PBEsol (partly with r²SCAN force constants) + T-matrix and Boltzmann transport run on AlSb, substitutional indium impurity at the aluminum site (InAl), neutral, 1e20 defects/cm³ (remark: the same calculation in r2SCAN missed its lab check) finished: mean rate of pure mass-difference scattering of phonons by defects at 0.5 THz = 0.048 ns⁻¹, mean rate of pure mass-difference scattering of phonons by defects at 1 THz = 1.6 ns⁻¹, mean rate of pure mass-difference scattering of phonons by defects at 1.5 THz = 32 ns⁻¹, mean rate of pure mass-difference scattering of phonons by defects at 2 THz = 19 ns⁻¹, mean rate of pure mass-difference scattering of phonons by defects at 3 THz = 4.9 ns⁻¹
DFT-r2SCAN run on cubic Y2O3, oxygen divacancy (VO–VO), in its lowest form at each charge (remark: a doubtful electronic state; not checked against measurements) finished: (0/−) level relative to the valence band maximum = 4.39 eV, pressure coefficient of the (0/-1) transition level relative to the valence band maximum = 13 meV/GPa, linear pressure coefficient of E_CBM − ε(0/-1) = 15 meV/GPa
RPBE on rescaled rev-vdW-DF2 geometries run on subsurface interstitial H under the Si-terminated CoSi2(111) surface, the most weakly bound atom of an adsorbed layer of 10.1 H atoms/nm² (5 per cell), with the others left on the surface, most stable site up to 2.58 Å deep (remark: the same calculation in rev-vdW-DF2 missed its lab check on pure metals; the thin clean slab is slightly more stable with its upper planes slid) finished: energy referenced to hydrogen adsorbed on the surface = 1.26 eV
rev-vdW-DF2 run on cleavage of chlorine from surface-bound Al(C2H5)Cl, with Al(C2H5) and Cl both staying adsorbed, on Al3Ta(110) terminated by aluminum (remark: this method puts whole depositions too far uphill) finished: energy of reaction with all species adsorbed separately = 0.46 eV
HISS run on monoclinic ZrO2 (space group P21/c), vacancy of O, on the O site with 4 Zr neighbours at a mean 2.21 Å, net spin 1 μB at charge +1 and 0 μB at charge 0, in a metastable form at charge +1 (remark: the host also self-traps holes; such values missed their lab check) finished: spectral width of the emission at T = 0 K (h⁺ capture, initial q = 0) = 0.52 eV
r²SCAN ΔSCF on r²SCAN+rVV10 geometries run on bare C54-TiSi2(001), N atom (bonded to 2 H and C, and to Ti of the surface) of intact adsorbed aniline, coverage 0.64 per nm² (remark: not checked against measurements; the thin slab distorts; the surface is metastable, as it has a lower form; a bond of the surface opens) finished: core-level N 1s binding-energy shift (relative to N bonded to 2 H and C in gaseous aniline, after adding the adsorbate-free surface's work function) = -0.56 eV, initial-state part of the N 1s shift (relative to N bonded to 2 H and C in gaseous aniline, after adding the adsorbate-free surface's work function) = 1.77 eV, final-state (screening) part of the N 1s shift (relative to N bonded to 2 H and C in gaseous aniline, after adding the adsorbate-free surface's work function) = -2.33 eV
optB86b-vdW on r²SCAN geometries run on TaN (space group P-6m2, No. 187), Co_i migration (remark: not checked against measurements) finished: Em (3D) = 4.23 eV, E_sol of Co at the highest saddle point (μ_Co = E_bulk) = 10.56 eV
HSE06 on r²SCAN+rVV10 geometries run on Ba-doped monoclinic HfO2 (P21/c) with Ba on 3.12% of cation sites and charge-compensating vacancies on 1.56% of O sites, clamped to the polar phase's (001) plane at -1% biaxial strain, in its own lowest orientation, one quasi-random Hf31BaO63 cell (remark: not checked against measurements) finished: E_HOMO − E_HOMO(polar Pca2_1 film), anion-aligned = -0.05 eV, lowest unoccupied level relative to that of the polar Pca21 film, aligned at the anions = 0.04 eV
r²SCAN+rVV10 run on wurtzite AlN with Mg on 8.33% of the cation sites and Ti on 8.33% of the cation sites, (0001) film at +2% biaxial strain, one quasi-random Al40Mg4Ti4N48 cell finished: average Bader charge per Al atom = 2.50 e, average Bader charge per Mg atom = 1.70 e, average Bader charge per Ti atom = 2.05 e, average Bader charge per N atom = -2.39 e
ωB97X-D3(BJ) run on gaseous ZrCp2⁺, doublet, cation of: bis(cyclopentadienyl)zirconium finished: length of the shortest bond between central Zr and ligand C = 2.410 Å, center-to-ligand d_max(Zr–C) = 2.475 Å, θ(Cp-Zr-Cp) = 139 °
PBE0-D3(BJ) run on the gas-phase reaction Hf(NMe2)3(OtBu) → Hf(NMe2)3(OH) + Me2C=CH2 (remark: not checked against measurements) finished: reaction enthalpy at 298 K = 78.5 kJ mol⁻¹, entropy of reaction at 298 K and 1 bar = 190 J/(mol K)
DFT-r2SCAN run on F on O's site in amorphous Ga2O3 (remark: a learned potential made the glass; not checked against measurements) finished: site-to-site variation (standard deviation) of the +1/-1 defect level = 0.20 eV
r²SCAN + transition-state theory with r²SCAN vibrations run on Al2La (space group Fd-3m), 0.2 at.% excess La (remark: this method missed its lab check on diffusion in compounds; a lower path may exist) finished: Ea(Df.u., 300 °C) for net transport of whole formula units, non-tracer = 1.72 eV, common logarithm of the net-transport formula-unit diffusivity (not a tracer diffusivity) in cm²/s at 100 °C = -27.8, common logarithm of the net-transport formula-unit diffusivity (not a tracer diffusivity) in cm²/s at 300 °C = -19.7, common logarithm of the net-transport formula-unit diffusivity (not a tracer diffusivity) in cm²/s at 400 °C = -17.4, pre-exponential term in the Arrhenius fit of the net-transport diffusivity of entire formula units (not a tracer diffusivity) = 3e-05 cm²/s, formula-unit diffusion activation volume for net mass transport, not tracer diffusion = 0.58 atomic volumes
rev-vdW-DF2 run on P in place of one Si atom in the top plane of the Mo/Si-terminated tetragonal MoSi2(110) surface finished: z(P) − z(top atoms of clean surface) = -0.02 Å, off-site relaxation distance of phosphorus = 0.06 Å, distance from the phosphorus atom to its nearest molybdenum neighbor = 2.52 Å, distance from the phosphorus atom to its nearest silicon neighbor = 2.59 Å, QTAIM charge of P = -0.64 e, maximum host-atom displacement = 0.10 Å
transition-state theory on optB88-vdW//r²SCAN+rVV10 run on amorphous SiO2 surface with an OH density of 4.1 nm⁻², reaction O-H* + SiH2(NEt2)2 → O-SiH(NEt2)2* + H2 (SiH2(NEt2)2 = bis(diethylamino)silane), 1.45 nm² cell, gas at 10 Pa (remark: r2SCAN+rVV10 missed its lab check on sticking probabilities; one patch of a glass that a learned potential made; the adsorbed and transition states count from slightly different forms of the surface; the slab has a lower form; with estimated vibrations) finished: base-10 logarithm of the per-site net rate in s⁻¹ at 150 °C, assuming no competing reactions = -5.7, base-10 logarithm of the per-site net rate in s⁻¹ at 250 °C, assuming no competing reactions = -4.5, base-10 logarithm of the per-site net rate in s⁻¹ at 350 °C, assuming no competing reactions = -4.4, base-10 logarithm of the per-site net rate in s⁻¹ at 450 °C, assuming no competing reactions = -4.4
r²SCAN-D4/SMD//B3LYP-D4 run on H2O + Si(OH)3(OBF2) → BF2(OH) + Si(OH)4 (in water), undissociated molecules at 1 mol/L in pure water, no explicit solvent (remark: checked against only a few measurements) finished: Gibbs free energy change for the reaction at 25 °C = -16.0 kJ mol⁻¹
DFT-r2SCAN run on amorphous oxide with a metal composition of In:Ga:Zn = 4:2:3, O atom (bonded to 1 In, 1 Ga and 2 Zn; 2.71 Å from the defect) at an O vacancy holding two H (charge 0; as two H on metals; the missing O was bonded to 2 In and 2 Ga; nearest metals Ga at 1.7 Å, Ga at 2.2 Å, In at 2.4 Å, In at 2.4 Å and Zn at 3.6 Å) (remark: such values missed their lab check; a learned potential made the glass) finished: C_Q (e²qQ/h) of ¹⁷O = -1.77 MHz, EFG asymmetry parameter η = 0.58
DFT-PBEsol run on polar orthorhombic (Pca21) Hf0.5Zr0.5O2 with La on 6.25% of the cation sites, compensating vacancies on 1.56% of the O sites and uncompensated vacancies on 3.12% of the O sites, stress-free, one quasi-random Hf15Zr15La2O61 cell (remark: not checked against measurements; the gap is narrow, which makes responses unsure) finished: B_VRH = 193 GPa, GH = 95 GPa
RPBE on rescaled r²SCAN geometries run on added fluorine atom in amorphous Mo2C, mean over cells, without zero-point energy (remark: not checked against measurements; an unconverged hop may be higher; for H in metallic glasses such barriers are mostly above the measured ones; a learned potential made the glass) finished: permeation activation energy (per atom, referenced to gas-phase F2) = 0.85 eV
r²SCAN-D4//PBE0-D3(BJ) run on gas-phase reaction Ge(dmap)2 → Ge(dmap) + dmap, dmap: 1-dimethylamino-2-propoxo (remark: not checked against measurements) finished: reaction enthalpy for bond cleavage at 298 K = 361.5 kJ mol⁻¹
DFT-r2SCAN run on WSi2 (space group I4/mmm, No. 139), C11b structure, in shear on (001) along [100], other stresses relaxed (remark: past the first instability in r2SCAN) finished: lowest phonon frequency on a small supercell's q-grid at shear strain γ = 24.5% (zone-center acoustic modes omitted, negative for an unstable mode) = -3.10 THz
LAK ΔSCF on r²SCAN geometries run on amorphous In-Ga-Zn oxide (In:Ga:Zn = 3:2:1), O atom (neighbours Ga at 1.81 Å (which has 4 O), In at 2.15 Å (6 O), In at 2.16 Å (4 O); 2.86 Å from the defect) at an O vacancy holding one H (charge -1; as H on metal; the missing O was bonded to 2 In, 1 Ga and 1 Zn; nearest metals Ga at 2.1 Å, In at 2.1 Å, Zn at 2.4 Å, In at 2.5 Å and In at 3.6 Å) (remark: not checked against measurements; a learned potential made the glass; metals trap two of the electrons, and in HSE06 such forms are almost never as stable as charge +1; includes a lasting rearrangement of the glass; without the cell's charged background, about 0.2 eV higher per unit of positive charge) finished: O 1s core-level shift (CLS) from the mean O binding energy in the pristine film = -0.52 eV
r²SCAN+rVV10 run on bare TiN(100), (1-ethyl-1,4-cyclohexadiene)(ethylbenzene)ruthenium adsorbed on a full inhibitor layer of acetylacetone (enol) (bound by Hacac → C5H7O2* + ½ H2; 3.4 per nm²), less one molecule per cell,, 1.78 nm² cell (remark: not checked against measurements; its electronic state is in doubt) finished: adsorption energy of the intact molecule, negative when bound = -0.71 eV
r²SCAN+rVV10 run on a single Mo adatom on Cu(100) with a quarter monolayer of N (remark: the added element's arrangement is assumed) finished: d_min(adatom–N) at the saddle point of the lowest-energy hopping path = 1.72 Å, adatom height at the transition state of the easiest hop, relative to the clean surface's outermost atom = 1.38 Å, q_Bader at the saddle point of the easiest hop = 0.94 e, absolute Hirshfeld spin moment of the adatom at the saddle point of the easiest hop = 1.99 μB
G0W0@r²SCAN + r²SCAN relaxation energies run on CuAu-ordered GaAlAs2 (space group P-4m2), interstitial C, an ordered alloy (remark: a lower state may be missing; a charge may not be stable; not converged with the cell's size; not checked against measurements) finished: (−/2−) level relative to the valence band maximum = 1.56 eV
PBE0-D3(BJ) run on gas-phase reaction Al(CH3)2Cp → Al(CH3)Cp + CH3 (remark: not checked against measurements) finished: reaction enthalpy at 298 K = 310.4 kJ mol⁻¹, entropy of reaction at 298 K and 1 bar = 152 J/(mol K)
r²SCAN+rVV10 run on O2 adsorbed on amorphous Al2O3 with 7.2 OH per nm², coverage 0.90 per nm², intact (remark: one small patch, and a learned potential made the glass; the surface is metastable, as it has a lower form) finished: energy cost of deforming the surface to its adsorbed geometry = 0.01 eV, molecular deformation energy on adsorption = 0.00 eV, interaction energy between the deformed adsorbate and the deformed surface = -0.23 eV, nonlocal vdW term of the adsorption energy = -0.15 eV, ΔZPE_ads = 0.02 eV, highest harmonic vibrational frequency of the adsorbate = 1614 cm^-1
RPBE run on Pd_3/β-Mo2N(001) (bare surface), lowest form found, unreacted with the surface (remark: the same calculation in r2SCAN+rVV10 missed its lab check; this method wrongly makes the bulk metal magnetic) finished: E_f/atom, referenced to the bulk metal = 0.01 eV
dielectric-dependent range-separated hybrid r²SCAN run on Ni on Pd's site in free-standing monolayer PdSe2 (pentagonal) finished: most stable charge state for EF at midgap = 0.00 e, highest accessible stable charge state q = 0.00 e, lower limit of the stable charge-state range = -1 e
DFT-r2SCAN run on amorphous In-Ga-Zn oxide (In:Ga:Zn = 3:1:1), In atom (bonded to 5 O; to 6 O without the defect; 2.63 Å from the defect) at an O vacancy (charge 0; the missing O was bonded to 3 In and 1 Ga; nearest metals In at 1.7 Å, Ga at 1.7 Å, In at 2.6 Å, In at 2.8 Å and In at 3.5 Å) (remark: not checked against measurements; a learned potential made the glass; with the core hole its sign may differ) finished: In 1s binding energy shift in the initial-state approximation, relative to the In mean in the pristine film = 0.13 eV, In 1s binding energy shift in the initial-state approximation, relative to the same atom without the defect = 0.25 eV
DFT-HSE06 run on alpha-Sb2Te3, interstitial zinc atom (Zn_i) (remark: a further charge may be stable; a lower state may be missing; this method missed its lab check) finished: highest stable charge q = 2 e, lower limit of the stable charge states = 0.00 e
r²SCAN+rVV10 run on carbon-doped oxide (SiCOH) with one CH3 for every three Si (amorphous Si30C10O55H30 model), one HCl molecule, at one cell's bottleneck, centred 1.13 Å from the nearest atom of the undisturbed glass, closest contact H to O 1.73 Å, at the transition state (remark: the glass is a bond-switching model; the top is approximate, as no saddle converged) finished: q_Bader(molecule) = -0.02 e, molecular bond length = 1.304 Å, maximum atomic displacement of the glass = 1.78 Å, strain energy stored in the glass = 0.61 eV